Simulation summary

compound  space group  system  functional  remark  result
ZrO₂, o-phase, Pbca, antipolar  -  coherent with the (111) plane of the polar phase at 0% biaxial strain, in its own most stable orientation  LDA  not checked against measurements  pseudocubic short-axis length 4.997 angstrom; pseudocubic lattice parameter bpc, with apc ≤ bpc ≤ cpc 5.031 angstrom; longest edge of the pseudocubic cell 5.212 angstrom
gas-phase dissociative ionization e⁻ + PMe2(NHtBu) → PMe2⁺ + NHtBu + 2 e⁻  -  -  B2GP-PLYP-D3(BJ)//ωB97X-D3(BJ)  not checked against measurements  thermodynamic threshold energy at 0 K 11.11 eV
vacuum-separated HfO₂ (110) slab containing 4 cation planes and constructed from the tetragonal structure (space group P42/nmc)  -  top and bottom surfaces each with 2 H₂O added per 26 Å², Miller indices of the 3.6 × 3.6 × 5.2 Å cell  r²SCAN+rVV10  not checked against measurements  surface stress σs parallel to the 5.04 Å side of the cell (+ tensile, − compressive) -0.93 N/m; τ⊥ (surface stress normal to the 5.04 Å cell edge, tension positive) 0.07 N/m; magnitude of the surface stress fxy (x along the 5.04 Å cell edge) 0.01 N/m
the gas-phase ligand exchange Si(OCH3)4 + SiH2Cl2 → SiCl(OCH3)3 + SiH2ClOCH3  -  -  transition-state theory with Eckart tunneling on PW6B95-D3(BJ)//ωB97X-D3(BJ)  not checked against measurements; part of the path wasn't followed, so the barrier may be higher  log10 of the bimolecular rate constant in cm³/(molecule·s) at 100 °C (high-pressure limit) -28.0; log10 of the bimolecular rate constant in cm³/(molecule·s) at 200 °C (high-pressure limit) -25.4; log10 of the bimolecular rate constant in cm³/(molecule·s) at 300 °C (high-pressure limit) -23.7; log10 of the bimolecular rate constant in cm³/(molecule·s) at 400 °C (high-pressure limit) -22.4
gaseous IrI3  -  -  PBE0-D3(BJ)  a ground state's spin is unsure  E(singlet) − E(triplet) 7.9 kJ/mol; energy of the quintet relative to the triplet 18.1 kJ/mol
amorphous In-Ga-Zn oxide (In:Ga:Zn = 4:2:3)  -  O atom (bonded to 1 In and 3 Zn; 3.25 Å from the defect) at interstitial H (charge -1; as a hydroxyl; nearest metals Zn at 2.4 Å, Ga at 2.5 Å, Zn at 3.0 Å, In at 3.2 Å and Ga at 3.3 Å)  r²SCAN  not checked against measurements; a learned potential made the glass; it may ionize in a larger cell; metals trap two of the electrons, and in HSE06 such forms are almost never as stable as charge +1; includes a lasting rearrangement of the glass; without the cell's charged background, about 0.2 eV higher per unit of positive charge; with the core hole its sign may differ  initial-state O 1s binding energy relative to the average for oxygen in the defect-free film -0.36 eV; initial-state contribution to the O 1s binding energy shift, referenced to the same atom with no defect present -0.50 eV
amorphous In-Zn-O with In:Zn = 1:2  -  O atom (bonded to 1 In and 3 Zn; 3.09 Å from the defect) at an O vacancy holding one H (charge -1; as H on metal; the missing O was bonded to 2 In and 2 Zn; nearest metals Zn at 1.9 Å, Zn at 2.0 Å, In at 2.2 Å, In at 2.4 Å and Zn at 3.3 Å)  r²SCAN  such values missed their lab check; a learned potential made the glass; it may ionize in a larger cell; metals trap two of the electrons, and in HSE06 such forms are almost never as stable as charge +1  ¹⁷O NMR quadrupolar coupling parameter C_Q 1.71 MHz; electric-field-gradient (EFG) asymmetry η 0.55
antipolar orthorhombic (Pbca) HfO2 with Al on 12.5% of the cation sites and compensating vacancies on 3.12% of the O sites, with the dopants clustered on neighbouring sites  -  Hf₂₈Al₄O₆₂ cell at its equilibrium lattice parameters  LDA  not checked against measurements  pseudocubic short-axis length 4.907 angstrom; pseudocubic lattice parameter bpc, with apc ≤ bpc ≤ cpc 4.938 angstrom; longest edge of the pseudocubic cell 5.144 angstrom
SiH3(NMe2) adsorbed on Si(100)-(2×1), with one Cl on each dimer atom  -  coverage 0.85 per nm², intact  RPA@PBEsol//r²SCAN+rVV10  not checked against measurements  adsorbate binding energy Eb (more negative = stronger binding) -0.23 eV
Al7 In1 N8  Cm, #8  point defect O(N), ordered alloy, site 4b, coordination 3 Al + 1 In, mean host bond length 1.92 Å  HSE  a lower state may be missing; a charge may not be stable; this method missed its lab check on levels  luminescence band width at 300 K for capture of a hole by the defect with charge 0 0.67 eV
(0001)-oriented β-Si₃N₄ with surface concentrations of 6.0 × 10¹⁴ NH₂/cm² and 6.0 × 10¹⁴ NH/cm²  -  C atom (bonded to 3 H and C; one of 2 alike) of intact adsorbed AlMe2(OiPr), coverage 0.67 × 10¹⁴ cm⁻²  r²SCAN+rVV10  -  d(C–H) 1.09 angstrom; C–C bond length 1.52 angstrom; vertical offset Δz from the highest non-H atom of the pre-adsorption surface 2.2 angstrom
clean TiN (100) facet  -  MoCl5 adsorbed on a full inhibitor layer of CF3COOH (bound by CF3COOH → C2O2F3* + ½ H2; 5.6 per nm²), 1.78 nm² periodic slab model  r²SCAN+rVV10  -  closest approach of the molecule's Cl to any inhibitor F atom 3.13 angstrom; elevation of the precursor's Mo above the highest non-hydrogen atom of the undisturbed layer 3.4 angstrom; adsorbate net charge from Bader analysis -0.07 e
Si3Ge (P-4m2) with P on 1.56% of the Ge sites (1.9×10²⁰ cm⁻³)  -  ordered alloy, periodic array of neutral dopants, at the undoped r2SCAN lattice, no spin-orbit coupling  LAK on r²SCAN geometries  not checked against measurements  computed undoped band-gap energy Eg0 0.929 eV
a single Co adatom on Ru(0001) with Ni in a quarter of its top layer  -  -  transition-state theory on PBEsol with r²SCAN+rVV10's prefactor  not checked against measurements; the added element's arrangement is assumed  single-path hopping rate in the most favourable direction at 25 °C 7800 s⁻¹; single-path hopping rate in the most favourable direction at 100 °C 410000 s⁻¹; single-path hopping rate in the most favourable direction at 250 °C 3.8e+07 s⁻¹; single-path hopping rate in the most favourable direction at 400 °C 4.7e+08 s⁻¹
CuAu-I GaAlAs₂  -  point defect Cd(Ga), ordered alloy, under the most favorable growth conditions for the defect, Δμ_Cd = -0.23 eV and Δμ_Ga = -0.8 eV relative to the elemental phases  r²SCAN with HSE06 band edges + a hydrogenic model with r²SCAN's band mass  not checked against measurements  charge-state 0 formation energy (EF at the VB maximum) 1.11 eV
Ga2O3  C2/m  cleavage on the (100) plane, β-gallia-type structure, axes b < c < a, β = 104°, cut between atomic planes 1.83 Å apart, with O outermost on both sides  r²SCAN  not checked against measurements  ideal work of separation to form two surfaces relaxed with (1×1) periodicity 1.36 J/m^2; unrelaxed work of separation (both surfaces combined) 1.817 J/m^2; maximum traction under rigid separation 16.2 GPa; opening δ at σ_max 0.38 angstrom; unrelaxed cleavage energy per broken bond 1.00 eV
the gas-phase abstraction SiH2I2 + CH3 → SiH2I + CH3I  -  -  PBE0-D3(BJ)//ωB97X-D3(BJ)  -  enthalpy of reaction at 298 K 62.8 kJ/mol
surface step H₂* + Br* → HBr* + H* over Al/Sc-terminated Al₃Sc(111)  -  -  rev-vdW-DF2  -  transition-state H–H bond length for the bond being broken 1.81 angstrom; H–Br distance in the transition state, forming bond 1.46 angstrom; TS imaginary mode frequency with a frozen slab (absolute value) 268 cm^-1; net atomic Bader charges summed over the adsorbate in the transition state -0.90 e; ZPE(TS) − ZPE(reactant state) -0.07 eV
cyclic surface species [CH₂CH₂CH₂CH₂CH] on the Si termination of Mo₃Si(110)  -  -  rev-vdW-DF2  this method missed its lab check  E_f (vs. CH₄(g), H₂(g)) 3.19 eV
clean (110)-oriented RuAl surface  -  Si atom (in SiH; bonded to H, and to 2 Ru of the surface; one of 2 alike) of reacted Si2H6 (split into 2 × SiH (on Ru) and 4 × H (on Ru)), coverage 1.00 × 10¹⁴ cm⁻²  r²SCAN+rVV10  other products may be lower  d(Si–H) 1.50 angstrom; d(Si–Ru_surf) 2.27 angstrom; vertical offset Δz from the highest non-H atom of the pre-adsorption surface 1.8 angstrom
ferroelectric o-phase (Pca21) Hf₀.₅Zr₀.₅O₂ (111) layer between two grounded Ru (0001) contacts  -  6 cation planes thick, ordered alloy, hcp Ru strained to fit the film, abrupt single-domain model, polarization counted from cubic fluorite, polarized from bottom to top, with one added H atom in the top electrode, one per 45 Å², neutral cell, planes counted from the interface that the polarization points away from  r²SCAN+rVV10  not checked against measurements  shift of the local bands in cation layer 1 caused by the defect, measured from the Fermi energy 0.00 eV; shift of the local bands in cation layer 2 caused by the defect, measured from the Fermi energy 0.01 eV; shift of the local bands in cation layer 3 caused by the defect, measured from the Fermi energy 0.01 eV; shift of the local bands in cation layer 4 caused by the defect, measured from the Fermi energy 0.01 eV; shift of the local bands in cation layer 5 caused by the defect, measured from the Fermi energy 0.01 eV; shift of the local bands in cation layer 6 caused by the defect, measured from the Fermi energy 0.00 eV
Ir3 Si4  Pnma, #62  -  r²SCAN+rVV10//rev-vdW-DF2  -  ΔHf -0.7 eV atom⁻¹
CH₃CH₂CH₂CH₃* ⟶ CH₃CH₂CH₂CH₂* + H* dissociation on the mixed Ru/Si-terminated (110) facet of RuSi (CsCl type)  -  -  optB88-vdW//rev-vdW-DF2  the same calculation in rev-vdW-DF2 missed its lab check  activation energy (Ea) relative to the adsorbed reactant state 1.14 eV; ETS relative to the gas-phase reactant 0.61 eV
the reaction Rh(acac)3* → Rh(CH3C(O)CHC(CH2)O)(acac)2* + H* on Rh(111) precovered with 23.5 B per nm²  -  1.57 nm² cell, acac: acetylacetonate  harmonic transition-state theory on r²SCAN+rVV10//rev-vdW-DF2  the same calculation in rev-vdW-DF2 missed its lab check on clean surfaces' barriers; the surface itself rearranges; the layer has a lower arrangement that the search missed; the search may have missed a lower arrangement of the layer; the slab's lower magnetic state isn't used  base-10 logarithm of the forward reaction rate constant in s⁻¹ at 200 °C 3.6; base-10 logarithm of the forward reaction rate constant in s⁻¹ at 300 °C 5.1; base-10 logarithm of the forward reaction rate constant in s⁻¹ at 400 °C 6.2
H₂PO₄⁻-assisted hydrolysis of the Si–N bond in SiF₃-NHSiH₃ (a silicon nitride cluster model) in aqueous solution  -  3 extra explicit H2O, [etchant] = 1 M, associative pathway  r²SCAN-D4/SMD//B3LYP-D4  this method missed its lab check  relative free energy ΔG of the adduct INT3 at 25 °C with the separated reactants as reference -33.0 kJ/mol; free energy of the adduct INT4 relative to the isolated reactants at 25 °C -44.3 kJ/mol; Gibbs free energy of the fifth transition state (Si–O bond cleavage) relative to the separated reactants at 25 °C 0.3 kJ/mol; free-energy difference at 25 °C (fifth intermediate, an adduct, minus separated reactants) -20.9 kJ/mol; Gibbs energy of the sixth transition state relative to the separated reactants (Si-O forms, 25 °C) -2.5 kJ/mol; G_rel of intermediate 6 (adduct, 25 °C, zero at isolated reactants) -30.6 kJ/mol
silanol-terminated SiO₂ (α-cristobalite, (101) face) with 4.9 single ≡Si–OH sites per nm²  -  C atom (in C6H17HfN2O; bonded to 3 H and N; 3.9 Å above the adsorbate-free surface's top heavy atom) of the adsorbed product of the step O-Hf(NEtMe)3* + H2O → O-Hf(NEtMe)2(OH)* + HNEtMe (earlier: Hf(NEtMe)4 binds at O-H and loses NEtMe as HNEtMe), coverage 0.61 × 10¹⁴ cm⁻²  r²SCAN ΔSCF on r²SCAN+rVV10 geometries  its lab check passed, but had no case like this; the product may have lower forms  C 1s core ionization energy (relative to the vacuum level of the surface with no adsorbate, calibrated using one experimental peak) 290.62 eV
columnar-ordered B-substituted wurtzite AlN (B on 25% of cation sites, filled columns parallel to the c axis)  -  Al₃₆B₁₂N₄₈ cell at its equilibrium lattice parameters  HSE  not checked against measurements  unit-cell dimension a 2.977 angstrom; c 4.746 angstrom
4H-carborundum  -  B(Si)–Fᵢ complex, ground-state structure at each charge state q  r²SCAN  not checked against measurements  Ω_rel at q = 0 4.1 Å3; rate of change of formation energy with (001) in-plane biaxial tensile strain at charge 0 154 meV/%; dE_f/dε for uniaxial stress ∥ [100] (ε > 0 in tension, q = 0, min. over orientations) 52 meV/%; strain sensitivity of the defect formation energy under [100] uniaxial tensile stress, signed maximum over orientations (q = 0) 74 meV/%
amorphous Ta₄N₅ with one Ta atom replaced by Cu  -  averaged over sites  PBEsol on r²SCAN geometries  not checked against measurements; a learned potential made the glass  ΔE_sub, reference: bulk Cu, bulk Ta 2.24 eV
an O vacancy in amorphous In-Ga-Zn oxide (In:Ga:Zn = 1:1:2)  -  Fermi level at the conduction band minimum, against ½O2  HSE  a learned potential made the glass; not checked against measurements  σEf at the most stable site, over samples, q = +2 0.26 eV; σEf at the most stable site, over samples, q = 0 0.17 eV
amorphous In-Zn-O with In:Zn = 1:5  -  O atom (neighbours Zn at 1.92 Å (which has 4 O), Zn at 1.98 Å (4 O), In at 2.18 Å (6 O), In at 2.20 Å (6 O)), defect-free, melt-quenched sample 1  HSE06 ΔSCF on r²SCAN geometries  not checked against measurements; a learned potential made the glass  core-electron binding energy shift ΔCEBE of O 1s from the O mean in the defect-free film -0.23 eV
charge-compensated Gd/Ce co-doped polar orthorhombic HfO₂ (Pca2_1) with Gd on 6.25% and Ce on 3.12% of cation sites and vacancies on 1.56% of O sites  -  zero stress, single Hf₂₉Gd₂CeO₆₃ SQS cell, homogeneous polarization switching with polar and spacer layers interchanged  r²SCAN+rVV10  this method missed its lab check; another path to the same state is lower; real films switch at far lower fields  intrinsic coercive field for forward switching, from the steepest slope of the energy path 16.0 MV/cm; ideal coercive field from the steepest point of the switching energy profile, backward 11.8 MV/cm